First-principles data

crystal, symmetry, functional, density of states within about 0.4 eV of the Fermi level [states/eV per atom]
Au3Ag3In2, P2, GGA-PBEsol, 0.291